Computed values

N1 Nb2 (No. 162), V_Nb–F complex, F adjacent to 3 Nb and 3 N / DFT (r2SCAN) / F vibrational energy ħω (lowest of three modes, frozen host lattice) 32 meV / ħω_2 of F in the frozen host (ω_1 ≤ ω_2 ≤ ω_3) 36 meV / energy of the highest of the three local vibrational modes of F in a frozen host lattice 56 meV
NbN (P-6m2), F migration by the interstitial mechanism, at the highest saddle for diffusion in three dimensions, F next to 4 Nb and 3 N, host N displaced off the lattice sites / DFT (r2SCAN) / lower vibrational energy ħω of F perpendicular to the migration path (host atoms fixed) 52 meV / vibrational quantum of F for the higher of two modes orthogonal to the reaction coordinate (rigid host) 83 meV